Relaxed structures from a DFT study of these cases:
- H2O adsorbed on a full inhibitor layer of butanethiol (bound by BuSH → C4H9S* + ½ H2; 5.4 per nm²) on bare Pt(111)
- the reaction C4H9S* + H2O → BuSH + OH* at a full inhibitor layer of butanethiol (bound by BuSH → C4H9S* + ½ H2; 5.4 per nm²) on bare Pt(111)

They can include metastable forms and reference structures, such as a clean host or a free molecule. Learned potentials proposed many of the starting structures, and made any amorphous part.

A slab (C36H83OPt100S9), relaxed in r2SCAN+rVV10 with the first 50 atoms held:
229
Lattice="13.878 0 0 -6.939 12.0187 0 0 0 30" pbc="T T F"
Pt 0 1.602 6
Pt 2.776 1.602 6
Pt 5.551 1.602 6
Pt 8.327 1.602 6
Pt 11.102 1.602 6
Pt -1.388 4.006 6
Pt 1.388 4.006 6
Pt 4.163 4.006 6
Pt 6.939 4.006 6
Pt 9.715 4.006 6
Pt -2.776 6.41 6
Pt 0 6.41 6
Pt 2.776 6.41 6
Pt 5.551 6.41 6
Pt 8.327 6.41 6
Pt -4.163 8.814 6
Pt -1.388 8.814 6
Pt 1.388 8.814 6
Pt 4.163 8.814 6
Pt 6.939 8.814 6
Pt -5.551 11.217 6
Pt -2.776 11.217 6
Pt 0 11.217 6
Pt 2.776 11.217 6
Pt 5.551 11.217 6
Pt 1.388 0.801 8.266
Pt 4.163 0.801 8.266
Pt 6.939 0.801 8.266
Pt 9.715 0.801 8.266
Pt 12.49 0.801 8.266
Pt 0 3.205 8.266
Pt 2.776 3.205 8.266
Pt 5.551 3.205 8.266
Pt 8.327 3.205 8.266
Pt 11.102 3.205 8.266
Pt -1.388 5.609 8.266
Pt 1.388 5.609 8.266
Pt 4.163 5.609 8.266
Pt 6.939 5.609 8.266
Pt 9.715 5.609 8.266
Pt -2.776 8.012 8.266
Pt 0 8.012 8.266
Pt 2.776 8.012 8.266
Pt 5.551 8.012 8.266
Pt 8.327 8.012 8.266
Pt -4.163 10.416 8.266
Pt -1.388 10.416 8.266
Pt 1.388 10.416 8.266
Pt 4.163 10.416 8.266
Pt 6.939 10.416 8.266
Pt 2.785 0 10.493
Pt -1.352 2.37 10.465
Pt 4.158 2.387 10.472
Pt 6.996 2.398 10.543
Pt 9.717 2.414 10.536
Pt -2.751 4.808 10.492
Pt 0.048 4.785 10.469
Pt 2.785 4.811 10.51
Pt 5.568 4.811 10.491
Pt 8.337 4.782 10.5
Pt -4.148 7.198 10.496
Pt 1.442 7.211 10.475
Pt 6.915 7.217 10.521
Pt -0.001 9.568 10.499
Pt 8.324 9.579 10.51
Pt -1.376 11.966 10.494
Pt 1.379 11.964 10.542
Pt 4.175 11.97 10.515
Pt 6.938 12 10.506
Pt -1.419 7.238 10.604
Pt -2.804 9.612 10.621
Pt 2.852 9.632 10.599
Pt 1.416 2.395 10.685
Pt 4.191 7.215 10.68
Pt 5.586 9.605 10.733
Pt 5.572 1.568 12.664
Pt 11.126 1.587 12.677
Pt -1.305 3.948 12.677
Pt 4.173 3.948 12.698
Pt 0.074 6.349 12.705
Pt 8.367 6.311 12.673
Pt 1.446 8.754 12.72
Pt -5.528 11.176 12.701
Pt 6.953 3.909 12.843
Pt -0.017 11.116 12.834
Pt -2.801 11.176 12.848
Pt 0.054 1.593 12.885
Pt 2.783 1.588 12.939
Pt 8.309 1.552 12.863
Pt 9.772 3.918 12.86
Pt -2.638 6.328 12.902
Pt 2.864 6.406 12.898
Pt 5.59 6.391 12.931
Pt -4.05 8.755 12.852
Pt 2.807 11.178 12.947
Pt 1.434 3.928 12.963
Pt -1.303 8.677 12.973
Pt 6.955 8.821 12.951
Pt 5.586 11.144 12.973
Pt 4.184 8.79 13.125
S 12.849 0.659 14.634
S 8.446 8.173 14.556
S 3.499 0.37 14.727
S 8.785 0.361 14.742
S 6.004 4.894 14.654
S 10.41 5.134 14.694
S 1.735 5.447 14.656
S -0.802 10.031 14.766
H 5.799 1.045 15.151
H -1.376 7.112 15.232
H 0.876 8.404 15.342
S 3.799 8.776 15.348
H 11.619 3.155 15.365
H -1.227 4.589 15.442
H 9.595 2.446 15.54
H 3.548 4.148 15.614
H 1.435 10.054 15.593
H -6.078 11.509 15.619
C 4.851 1.194 15.679
H 4.613 2.261 15.652
C -2.215 4.197 15.677
H -4.366 10.065 15.658
H 8.082 4.468 15.767
H -0.127 6.461 15.769
H 5.77 7.482 15.834
C 0.597 9.376 15.752
H 10.778 1.163 15.851
C 9.722 1.428 15.909
C 0.182 0.268 15.966
C 2.885 4.924 15.995
C 7.228 5.096 16.022
C -4.924 9.197 16.016
H 6.071 9.21 15.978
H 0.757 1.19 16.094
H 7.572 6.132 16.05
O -0.971 6.832 16.071
H 3.474 5.826 16.197
C 5.354 8.419 16.209
H -3.228 7.922 16.358
H 8.039 9.521 16.517
C -4.092 8.3 16.914
H 1.614 3.514 17
C 4.921 0.672 17.106
H 6.107 3.651 17.138
C 11.313 4.382 17.144
H 5.873 10.947 17.103
H -1.648 11.66 17.1
C 2.084 4.484 17.206
H 9.197 7.419 17.199
C 0.229 9.269 17.225
C 6.335 11.933 17.216
H 12.441 0.619 17.307
C 9.172 1.256 17.316
H 8.086 1.423 17.314
H 10.286 4.045 17.316
C 6.556 4.639 17.307
H -0.738 8.774 17.323
H 2.161 11.129 17.315
H 1.264 5.191 17.384
H -2.535 5.448 17.382
H 1.485 7.541 17.414
H 2.916 0.002 17.474
H 5.683 1.269 17.627
H 5.726 5.31 17.559
H 3.137 1.718 17.712
C 5.077 8.328 17.704
H 0.139 10.269 17.667
H 12.239 2.558 17.812
C 3.61 0.743 17.88
H 9.603 2.051 17.94
H -0.595 3.963 17.884
H 4.393 7.49 17.89
H -2.904 9.801 17.885
C 2.55 11.929 17.949
C 1.284 8.46 17.978
H 2.229 9.01 17.98
H 4.548 9.227 18.044
H 3.635 11.788 17.967
C -1.619 3.624 18.066
H 6.967 7.367 18.054
H 8.39 3.947 18.179
C -3.608 9.013 18.172
H 3.786 3.734 18.306
C 2.932 4.4 18.472
C 7.523 4.539 18.483
C 6.351 8.142 18.522
H 6.945 9.061 18.485
H -5.929 11.253 18.482
C -6.732 11.998 18.503
H 0.703 0.956 18.56
H -2.139 7.498 18.631
H 3.355 5.391 18.679
H 7.91 5.533 18.737
H -4.449 9.512 18.668
C -2.944 8.038 19.134
C 3.81 0.51 19.37
H 0.019 7.431 19.404
C 0.876 8.107 19.401
C 1.992 11.81 19.359
H 0.902 11.905 19.362
H 1.708 2.929 19.492
H 6.567 2.872 19.479
C -1.973 3.812 19.535
H -3.666 7.297 19.492
H -2.622 11.577 19.551
H 10.893 3.454 19.745
C 2.123 3.925 19.671
C 6.879 3.896 19.703
H 5.752 10.83 19.685
C 6.268 11.792 19.73
H 12.443 0.553 19.794
H 4.423 1.301 19.811
H -1.935 4.869 19.811
H 2.243 10.848 19.811
H 2.859 0.488 19.908
H 1.286 4.6 19.868
H 1.692 7.617 19.938
H 9.331 0.578 20.005
H 5.99 4.448 20.021
H 5.514 6.825 20.021
C 6.064 7.768 19.969
H -2.521 8.546 20.004
H 0.593 8.999 19.967
H -1.285 3.27 20.188
H 7.569 3.856 20.548
H 6.983 7.653 20.548
H 5.452 8.53 20.459
H 2.734 3.872 20.575
H 6.85 11.816 20.654

A slab (C36H83OPt100S9), relaxed in r2SCAN+rVV10 with the first 50 atoms held:
229
Lattice="13.878 0 0 -6.939 12.0187 0 0 0 30" pbc="T T F"
Pt 0 1.602 6
Pt 2.776 1.602 6
Pt 5.551 1.602 6
Pt 8.327 1.602 6
Pt 11.102 1.602 6
Pt -1.388 4.006 6
Pt 1.388 4.006 6
Pt 4.163 4.006 6
Pt 6.939 4.006 6
Pt 9.715 4.006 6
Pt -2.776 6.41 6
Pt 0 6.41 6
Pt 2.776 6.41 6
Pt 5.551 6.41 6
Pt 8.327 6.41 6
Pt -4.163 8.814 6
Pt -1.388 8.814 6
Pt 1.388 8.814 6
Pt 4.163 8.814 6
Pt 6.939 8.814 6
Pt -5.551 11.217 6
Pt -2.776 11.217 6
Pt 0 11.217 6
Pt 2.776 11.217 6
Pt 5.551 11.217 6
Pt 1.388 0.801 8.266
Pt 4.163 0.801 8.266
Pt 6.939 0.801 8.266
Pt 9.715 0.801 8.266
Pt 12.49 0.801 8.266
Pt 0 3.205 8.266
Pt 2.776 3.205 8.266
Pt 5.551 3.205 8.266
Pt 8.327 3.205 8.266
Pt 11.102 3.205 8.266
Pt -1.388 5.609 8.266
Pt 1.388 5.609 8.266
Pt 4.163 5.609 8.266
Pt 6.939 5.609 8.266
Pt 9.715 5.609 8.266
Pt -2.776 8.012 8.266
Pt 0 8.012 8.266
Pt 2.776 8.012 8.266
Pt 5.551 8.012 8.266
Pt 8.327 8.012 8.266
Pt -4.163 10.416 8.266
Pt -1.388 10.416 8.266
Pt 1.388 10.416 8.266
Pt 4.163 10.416 8.266
Pt 6.939 10.416 8.266
Pt 2.781 0.003 10.492
Pt -1.354 2.368 10.465
Pt 4.164 2.388 10.475
Pt 6.998 2.4 10.549
Pt -2.756 4.8 10.492
Pt 0.047 4.782 10.468
Pt 2.791 4.812 10.51
Pt 5.575 4.812 10.494
Pt 8.341 4.779 10.507
Pt -4.154 7.199 10.491
Pt 1.442 7.205 10.472
Pt 6.914 7.219 10.523
Pt -0.002 9.569 10.492
Pt 8.313 9.583 10.509
Pt -1.376 11.969 10.497
Pt 1.375 11.969 10.548
Pt 4.169 11.971 10.518
Pt 6.933 12.001 10.505
Pt 9.716 2.415 10.553
Pt -1.419 7.231 10.582
Pt -2.812 9.616 10.61
Pt 2.851 9.631 10.588
Pt 1.421 2.397 10.677
Pt 4.194 7.215 10.688
Pt 5.58 9.606 10.742
Pt 5.58 1.57 12.671
Pt 11.128 1.579 12.684
Pt -1.308 3.949 12.679
Pt 4.184 3.953 12.699
Pt 0.06 6.347 12.708
Pt 8.363 6.31 12.673
Pt 1.442 8.744 12.705
Pt -5.535 11.184 12.7
Pt -4.072 8.766 12.839
Pt -0.032 11.1 12.842
Pt -2.809 11.182 12.842
Pt 0.071 1.602 12.876
Pt 2.794 1.599 12.941
Pt 8.316 1.551 12.89
Pt 1.435 3.939 12.949
Pt 6.968 3.906 12.854
Pt 9.795 3.917 12.905
Pt -2.656 6.34 12.867
Pt 2.864 6.405 12.901
Pt 5.59 6.391 12.941
Pt -1.329 8.664 12.921
Pt 2.787 11.165 12.937
Pt 6.942 8.83 12.962
Pt 5.579 11.157 12.98
Pt 4.178 8.795 13.136
S 12.86 0.691 14.626
S 1.707 5.456 14.646
S 8.442 8.179 14.557
S 8.774 0.286 14.737
S 3.497 0.367 14.73
S 6.029 4.898 14.665
S 10.43 5.227 14.7
S -0.86 9.959 14.737
H 1.103 8.564 15.034
H 5.812 0.986 15.161
H 10.201 2.116 15.362
H -1.957 3.448 15.423
S 3.783 8.837 15.362
H 3.547 4.131 15.516
H -1.165 5.029 15.481
C 4.869 1.151 15.691
H 4.655 2.224 15.677
C -2.09 4.494 15.715
C 0.485 9.182 15.696
H -4.389 10.081 15.663
H -6.15 11.457 15.661
H 8.098 4.466 15.796
H 5.754 7.54 15.849
C 9.889 1.199 15.864
C 2.883 4.88 15.945
C 0.158 0.266 15.979
H 10.763 0.563 16
C 7.253 5.114 16.033
H 7.611 6.146 16.041
C -4.93 9.202 16.017
H 6.046 9.268 16.027
H 1.111 10.007 16.049
H 0.791 1.152 16.09
H 3.469 5.775 16.182
C 5.329 8.47 16.234
H -0.568 7.467 16.448
H -3.188 8.001 16.386
H 8.028 9.507 16.521
C -0.067 8.358 16.847
H 1.683 3.387 16.918
C -4.088 8.322 16.924
H 8.241 1.959 17.039
C 4.924 0.616 17.116
C 2.106 4.374 17.145
H 5.753 11.058 17.137
H -1.665 11.596 17.11
C 9.211 1.469 17.196
H 6.105 3.711 17.174
C -2.485 4.632 17.179
H 1.786 7.346 17.226
H 9.232 7.408 17.163
C 6.285 12.011 17.235
H 12.446 0.759 17.323
H 10.347 4.328 17.303
C 6.561 4.699 17.321
H 1.253 5.037 17.327
H -0.825 8.931 17.394
H 5.731 5.383 17.537
H -2.445 5.687 17.473
H -4.034 12 17.473
H 5.696 1.199 17.642
H 3.154 1.696 17.685
H 9.838 2.192 17.733
C 5.035 8.356 17.724
H 1.337 11.6 17.656
H 12.195 2.745 17.813
C 1.059 7.938 17.792
C 3.606 0.716 17.878
H 4.393 7.483 17.899
H -0.56 4.072 17.969
H -2.977 9.821 18
C 9.046 0.236 18.079
C -1.609 3.799 18.108
H 6.951 7.466 18.114
H 1.622 8.829 18.108
H 4.455 9.226 18.06
H 3.041 11.679 18.061
H 3.844 3.698 18.234
C -3.703 9.032 18.218
H 8.342 3.979 18.285
C 2.954 4.311 18.413
C 0.168 0.016 18.516
C 7.495 4.628 18.526
H 6.871 9.172 18.49
H -6.007 11.251 18.491
H 0.713 0.966 18.567
H 3.324 5.319 18.638
C 6.307 8.235 18.556
H -4.585 9.531 18.638
H 7.92 5.616 18.734
H -0.003 6.286 18.709
H -2.258 7.551 18.849
C 0.572 7.166 19.011
H 0.192 9.943 19.141
C -3.129 8.073 19.25
C 3.771 0.502 19.375
H 1.816 2.755 19.404
C 8.701 0.614 19.514
H -3.868 7.315 19.529
H 7.746 1.148 19.564
H 6.378 3.094 19.568
C 2.178 3.766 19.604
C -2.001 3.959 19.57
H 1.409 6.822 19.622
H -0.077 7.773 19.645
O -0.584 10.31 19.575
H -0.407 11.254 19.611
H -2.734 11.542 19.586
H 10.835 3.665 19.73
H 5.668 10.938 19.711
C 6.227 11.877 19.749
H 12.438 0.672 19.809
H 4.426 1.265 19.809
C 6.778 4.094 19.759
H 1.307 4.389 19.823
H 2.814 0.56 19.898
H 9.458 1.285 19.928
H -1.905 5.001 19.889
H 5.934 4.732 20.033
C 6.029 7.903 20.014
H 5.483 6.961 20.099
H -1.375 3.35 20.224
H -2.809 8.598 20.151
H 1.703 11.763 20.171
H 2.797 3.724 20.503
H 5.418 8.677 20.485
H 7.445 4.03 20.621
H 6.952 7.809 20.591
H 6.813 11.881 20.67

A slab (C36H81Pt100S9), relaxed in r2SCAN+rVV10 with the first 50 atoms held:
226
Lattice="13.878 0 0 -6.939 12.0187 0 0 0 30" pbc="T T F"
Pt 0 1.602 6
Pt 2.776 1.602 6
Pt 5.551 1.602 6
Pt 8.327 1.602 6
Pt 11.102 1.602 6
Pt -1.388 4.006 6
Pt 1.388 4.006 6
Pt 4.163 4.006 6
Pt 6.939 4.006 6
Pt 9.715 4.006 6
Pt -2.776 6.41 6
Pt 0 6.41 6
Pt 2.776 6.41 6
Pt 5.551 6.41 6
Pt 8.327 6.41 6
Pt -4.163 8.814 6
Pt -1.388 8.814 6
Pt 1.388 8.814 6
Pt 4.163 8.814 6
Pt 6.939 8.814 6
Pt -5.551 11.217 6
Pt -2.776 11.217 6
Pt 0 11.217 6
Pt 2.776 11.217 6
Pt 5.551 11.217 6
Pt 1.388 0.801 8.266
Pt 4.163 0.801 8.266
Pt 6.939 0.801 8.266
Pt 9.715 0.801 8.266
Pt 12.49 0.801 8.266
Pt 0 3.205 8.266
Pt 2.776 3.205 8.266
Pt 5.551 3.205 8.266
Pt 8.327 3.205 8.266
Pt 11.102 3.205 8.266
Pt -1.388 5.609 8.266
Pt 1.388 5.609 8.266
Pt 4.163 5.609 8.266
Pt 6.939 5.609 8.266
Pt 9.715 5.609 8.266
Pt -2.776 8.012 8.266
Pt 0 8.012 8.266
Pt 2.776 8.012 8.266
Pt 5.551 8.012 8.266
Pt 8.327 8.012 8.266
Pt -4.163 10.416 8.266
Pt -1.388 10.416 8.266
Pt 1.388 10.416 8.266
Pt 4.163 10.416 8.266
Pt 6.939 10.416 8.266
Pt 2.782 0.002 10.492
Pt -1.353 2.367 10.465
Pt 4.162 2.386 10.474
Pt 7 2.401 10.549
Pt -2.754 4.8 10.494
Pt 0.046 4.781 10.468
Pt 2.79 4.809 10.51
Pt 5.576 4.81 10.494
Pt 8.344 4.78 10.51
Pt -4.152 7.198 10.492
Pt 1.442 7.204 10.472
Pt 6.917 7.217 10.524
Pt 0.001 9.569 10.492
Pt 8.317 9.583 10.509
Pt -1.375 11.968 10.496
Pt 1.377 11.97 10.545
Pt 4.172 11.972 10.516
Pt 6.935 12.001 10.507
Pt 9.719 2.416 10.552
Pt -1.418 7.232 10.584
Pt -2.808 9.616 10.61
Pt 2.853 9.629 10.586
Pt 1.417 2.394 10.682
Pt 4.195 7.212 10.684
Pt 5.583 9.605 10.739
Pt 5.582 1.569 12.668
Pt 11.131 1.58 12.685
Pt -1.306 3.947 12.681
Pt 4.182 3.948 12.697
Pt 0.063 6.346 12.707
Pt 8.37 6.305 12.678
Pt 1.445 8.743 12.704
Pt -5.533 11.183 12.702
Pt -4.063 8.765 12.835
Pt -0.028 11.099 12.839
Pt -2.804 11.183 12.843
Pt 0.061 1.596 12.89
Pt 2.787 1.594 12.94
Pt 8.32 1.551 12.887
Pt 6.969 3.905 12.857
Pt 9.798 3.916 12.909
Pt -2.65 6.339 12.871
Pt 2.864 6.401 12.898
Pt 5.591 6.388 12.936
Pt -1.322 8.665 12.927
Pt 2.798 11.161 12.924
Pt 1.433 3.934 12.953
Pt 6.946 8.829 12.956
Pt 5.582 11.154 12.979
Pt 4.182 8.789 13.131
S 8.448 8.166 14.543
S 12.843 0.678 14.643
S 1.711 5.453 14.649
S 8.791 0.274 14.717
S 3.498 0.369 14.727
S 6.027 4.902 14.665
S 10.447 5.216 14.706
S -0.843 9.959 14.747
H 5.798 1.06 15.131
H 1.057 8.486 15.051
H 10.266 2.059 15.398
H -1.957 3.426 15.439
S 3.795 8.804 15.358
H 3.552 4.131 15.518
H -1.142 4.996 15.464
H -6.163 11.424 15.639
C 4.856 1.189 15.675
H 4.608 2.254 15.67
C -2.071 4.477 15.716
C 0.515 9.188 15.696
H -4.393 10.068 15.656
H 8.122 4.539 15.776
H 5.813 7.572 15.805
C 9.845 1.189 15.901
C 2.885 4.876 15.949
C 0.165 0.242 15.973
C 7.25 5.143 16.029
C -4.915 9.177 16.009
H 6.044 9.303 16.026
H 1.205 9.997 15.953
H 0.813 1.119 16.067
H 7.562 6.19 16.053
H 10.658 0.514 16.168
H 3.47 5.772 16.189
C 5.357 8.474 16.218
H -3.144 8.006 16.335
H 8.047 9.461 16.531
H -0.663 7.655 16.635
H 8.157 2.191 16.774
H 1.674 3.385 16.91
C -4.041 8.301 16.891
C -0.009 8.485 16.935
C 4.954 0.651 17.094
C 9.003 1.579 17.11
C 2.109 4.364 17.147
H 9.303 7.374 17.131
H -1.585 11.649 17.074
H 6.177 3.671 17.154
C -2.45 4.641 17.182
H 1.746 7.277 17.169
H 5.768 11.058 17.168
H 10.379 4.356 17.317
C 6.586 4.677 17.315
H 1.266 5.035 17.345
C 6.329 11.996 17.253
H 12.515 0.762 17.382
H 0.879 11.812 17.366
H 5.726 5.317 17.547
H -2.389 5.699 17.46
H -0.623 9.175 17.53
H -3.963 11.933 17.476
H 5.704 1.264 17.614
H 3.144 1.634 17.719
H 9.628 2.225 17.741
C 5.081 8.308 17.706
H 3.211 11.035 17.711
H 12.219 2.752 17.82
C 1.147 7.958 17.782
C 3.65 0.675 17.88
H 4.466 7.413 17.859
H -2.963 9.83 17.946
C 8.502 0.411 17.958
H -0.531 4.077 17.984
H 7.036 7.478 18.038
H 1.814 8.79 18.029
C -1.582 3.805 18.115
H 4.484 9.15 18.077
H 3.848 3.653 18.214
H 8.445 4.098 18.223
C -3.65 9.012 18.183
C 2.966 4.274 18.407
H -5.926 11.17 18.408
H 0.852 0.886 18.529
C 7.536 4.632 18.51
C 6.366 8.198 18.52
H 6.891 9.159 18.493
C 2.69 11.567 18.511
C -6.664 11.974 18.493
H 3.349 5.275 18.642
H -4.538 9.477 18.628
H 7.908 0.814 18.785
H 7.85 5.645 18.779
H 0.025 6.424 18.833
H -2.129 7.59 18.784
H 10.365 0.16 19.042
C 0.689 7.265 19.057
C -3.019 8.068 19.196
H 2.31 10.82 19.21
C 3.869 0.444 19.367
H 1.818 2.719 19.391
H 6.65 2.905 19.466
H -3.719 7.277 19.477
H -2.516 11.536 19.541
C 2.193 3.725 19.598
C -1.985 3.967 19.575
H 1.537 6.876 19.625
H 10.856 3.657 19.732
C 6.901 3.941 19.71
H 0.14 7.952 19.706
H 5.797 10.913 19.748
H 4.448 1.261 19.808
H 1.331 4.355 19.829
C 6.41 11.818 19.775
H 2.925 0.374 19.911
H 12.674 0.648 19.914
H -1.904 5.011 19.89
H 5.976 4.439 20.011
H 5.628 6.812 20.01
C 6.116 7.789 19.963
H -2.722 8.594 20.107
H -1.353 3.369 20.235
H 2.818 3.666 20.492
H 7.046 7.725 20.533
H 5.464 8.506 20.468
H 7.572 3.93 20.571
H 7.057 11.758 20.653

A slab (C32H73OPt100S8), relaxed in r2SCAN+rVV10 with the first 50 atoms held:
214
Lattice="13.878 0 0 -6.939 12.0187 0 0 0 30" pbc="T T F"
Pt 0 1.602 6
Pt 2.776 1.602 6
Pt 5.551 1.602 6
Pt 8.327 1.602 6
Pt 11.102 1.602 6
Pt -1.388 4.006 6
Pt 1.388 4.006 6
Pt 4.163 4.006 6
Pt 6.939 4.006 6
Pt 9.715 4.006 6
Pt -2.776 6.41 6
Pt 0 6.41 6
Pt 2.776 6.41 6
Pt 5.551 6.41 6
Pt 8.327 6.41 6
Pt -4.163 8.814 6
Pt -1.388 8.814 6
Pt 1.388 8.814 6
Pt 4.163 8.814 6
Pt 6.939 8.814 6
Pt -5.551 11.217 6
Pt -2.776 11.217 6
Pt 0 11.217 6
Pt 2.776 11.217 6
Pt 5.551 11.217 6
Pt 1.388 0.801 8.266
Pt 4.163 0.801 8.266
Pt 6.939 0.801 8.266
Pt 9.715 0.801 8.266
Pt 12.49 0.801 8.266
Pt 0 3.205 8.266
Pt 2.776 3.205 8.266
Pt 5.551 3.205 8.266
Pt 8.327 3.205 8.266
Pt 11.102 3.205 8.266
Pt -1.388 5.609 8.266
Pt 1.388 5.609 8.266
Pt 4.163 5.609 8.266
Pt 6.939 5.609 8.266
Pt 9.715 5.609 8.266
Pt -2.776 8.012 8.266
Pt 0 8.012 8.266
Pt 2.776 8.012 8.266
Pt 5.551 8.012 8.266
Pt 8.327 8.012 8.266
Pt -4.163 10.416 8.266
Pt -1.388 10.416 8.266
Pt 1.388 10.416 8.266
Pt 4.163 10.416 8.266
Pt 6.939 10.416 8.266
Pt -1.356 2.369 10.474
Pt 4.144 2.384 10.475
Pt 6.986 2.412 10.538
Pt -2.767 4.796 10.493
Pt 0.045 4.785 10.478
Pt 2.78 4.811 10.51
Pt 5.563 4.813 10.497
Pt 8.331 4.795 10.516
Pt 1.43 7.21 10.478
Pt 6.91 7.224 10.528
Pt 9.713 7.206 10.491
Pt -0.013 9.568 10.488
Pt 8.313 9.586 10.506
Pt -4.161 12.005 10.51
Pt -1.399 11.976 10.473
Pt 1.408 12.01 10.484
Pt 4.175 11.975 10.522
Pt 6.932 11.999 10.514
Pt 9.714 2.436 10.57
Pt -1.429 7.212 10.558
Pt 2.833 9.621 10.566
Pt 1.408 2.383 10.685
Pt 4.185 7.217 10.688
Pt -2.789 9.61 10.657
Pt 5.566 9.609 10.734
Pt 5.572 1.564 12.665
Pt 11.106 1.571 12.703
Pt 4.158 3.937 12.695
Pt -1.318 3.96 12.676
Pt 8.35 6.296 12.695
Pt 0.019 6.414 12.705
Pt 1.382 8.789 12.741
Pt -0.046 11.145 12.708
Pt -5.541 11.172 12.71
Pt -2.673 6.374 12.835
Pt -4.099 8.765 12.835
Pt 0.054 1.593 12.904
Pt 2.786 1.561 12.945
Pt 8.309 1.561 12.883
Pt 1.419 3.93 12.94
Pt 6.95 3.908 12.85
Pt 9.801 3.908 12.933
Pt 2.814 6.415 12.893
Pt 5.547 6.389 12.931
Pt -2.761 11.137 12.916
Pt 2.748 11.147 12.869
Pt -1.344 8.771 12.974
Pt 6.885 8.846 12.95
Pt 5.539 11.168 12.983
Pt 4.12 8.792 13.135
S 8.379 8.137 14.508
S 8.589 0.112 14.629
S 1.651 5.465 14.623
S 3.492 0.337 14.731
S 12.809 0.685 14.654
S 6.002 4.9 14.654
S 10.444 5.261 14.68
O -1.155 8.762 14.97
H 5.734 1.198 15.113
H -1.473 3.872 15.139
H -0.198 8.785 15.115
S 3.678 8.862 15.358
H 10.149 1.709 15.521
H 3.52 4.199 15.489
H -6.27 11.311 15.616
C 4.802 1.208 15.689
H 8.149 4.576 15.673
C -2.013 4.659 15.681
H 5.602 7.466 15.729
H -4.46 10.003 15.661
H 4.459 2.245 15.761
H -1.348 5.524 15.78
C 9.674 0.821 15.938
C 2.848 4.938 15.923
H -3.089 7.892 15.924
C 0.107 0.155 15.975
C 7.256 5.114 15.99
C -4.884 9.056 16.002
H 5.963 9.159 16.044
H 10.439 0.064 16.122
H 0.803 0.991 16.095
H 3.417 5.847 16.144
H 7.512 6.173 16.072
C 5.218 8.373 16.201
H 8.126 9.235 16.642
C -3.842 8.173 16.667
H 7.972 1.735 16.868
H 10.669 3.33 16.866
H 1.588 3.487 16.876
C 11.35 4.174 17.024
H 9.563 7.251 17.026
H -1.525 11.601 16.953
C 4.974 0.58 17.061
H 6.3 3.521 17.056
C 2.1 4.422 17.135
H 5.64 11.008 17.116
C 8.827 1.116 17.168
H 0.878 11.23 17.225
C 6.26 11.902 17.248
C 6.673 4.532 17.266
H 12.5 0.711 17.426
H 1.318 5.138 17.411
H -2.643 9.772 17.414
H -0.78 3 17.459
H 10.759 4.967 17.498
H -3.904 11.761 17.465
H 5.716 1.185 17.599
H 5.801 5.115 17.585
H -1.346 7.667 17.676
C 4.962 8.14 17.683
H 3.147 1.454 17.786
H 4.319 7.26 17.804
C -3.126 8.875 17.813
H 3.264 10.768 17.821
C 3.693 0.508 17.884
H 9.425 1.731 17.853
H 6.892 7.222 17.939
C 1.414 11.89 17.916
C -1.402 3.752 17.96
H 8.599 3.964 18.026
H 3.828 3.516 18.06
H -0.751 4.612 18.144
H 4.404 8.979 18.112
C 3.016 4.198 18.336
H -6.001 10.935 18.301
C 7.695 4.454 18.397
C -2.07 7.972 18.437
C 6.258 7.943 18.464
H 6.818 8.884 18.475
C -6.721 11.744 18.471
H 0.817 0.636 18.591
H 3.496 5.148 18.6
H -3.846 9.206 18.572
C 2.557 11.128 18.57
H 7.627 0.17 18.679
H 7.996 5.464 18.697
H -2.523 7.068 18.857
H 11.333 2.324 19.127
H 2.192 10.256 19.117
H -1.528 8.477 19.24
H 1.78 2.7 19.302
H 6.925 2.655 19.323
C 11.958 3.208 19.283
H 3.104 11.764 19.273
C 3.964 0.214 19.351
C 2.26 3.654 19.54
H -2.412 11.303 19.464
C 7.156 3.688 19.598
H 5.738 10.585 19.634
C 6.359 11.478 19.741
H 4.551 1.016 19.807
H 11.351 3.954 19.802
H 3.037 0.114 19.921
H -1.101 2.922 19.947
H 1.474 4.346 19.852
H 5.496 6.511 19.899
C 6.015 7.473 19.891
H 12.632 0.295 19.964
H 6.235 4.141 19.976
H 2.922 3.488 20.392
H 7.877 3.661 20.417
H 6.949 7.353 20.443
H 5.392 8.186 20.438
H 7.013 11.33 20.602
